Computed values

[r²SCAN] amorphous InGaZnO4 of low density (5.53 g/cm³), O atom (bonded to 1 Ga and 2 Zn at 1.77 to 1.94 Å), defect-free, quenched sample 4 (remark: such values missed their lab check; a learned potential made the glass; the sign means little, as η is near 1): ¹⁷O quadrupole coupling C_Q (eQV_zz/h) = 5.36 MHz, asymmetry parameter η of the electric field gradient tensor = 0.95